Calculated properties

## α-cristobalite SiO2(101) with 4.9 single silanols per nm², C atom (in C7H9MgO3; bonded to H, O and 2 C) of the adsorbed product of the step O-Mg(EtCp)* + O3 → O-Mg(EtCpO3)* (earlier: Mg(EtCp)2 binds at O-H and loses EtCp as EtCpH), coverage 0.61 per nm²
r2SCAN ΔSCF on r2SCAN+rVV10 geometries results
remark: not checked against measurements; the product may have lower forms
core-level C 1s binding-energy shift (relative to C bonded to H, 2 C and Mg in gaseous Mg(EtCp)2, C-C 1.42 Å, C-Mg 2.32 Å): 1.58 eV
initial-state part of the C 1s shift (relative to C bonded to H, 2 C and Mg in gaseous Mg(EtCp)2, C-C 1.42 Å, C-Mg 2.32 Å): 1.76 eV
final-state (screening) part of the C 1s shift (relative to C bonded to H, 2 C and Mg in gaseous Mg(EtCp)2, C-C 1.42 Å, C-Mg 2.32 Å): -0.18 eV

## uncovered (111) face of copper, C atom (bonded to 3 H and N; one of 2 alike) of intact adsorbed (3-dimethylaminopropyl)dimethylindium, surface coverage 1.14 nm⁻²
PBEsol ΔSCF on r2SCAN+rVV10 geometries results
remark: not checked against measurements; partly dissociated, with a bond stretched by over 18%; at best metastable, as a reacted form is lower
core-level C 1s binding-energy shift (relative to C bonded to 3 H and N in gaseous InMe2(dmp), after adding the adsorbate-free surface's work function): -1.54 eV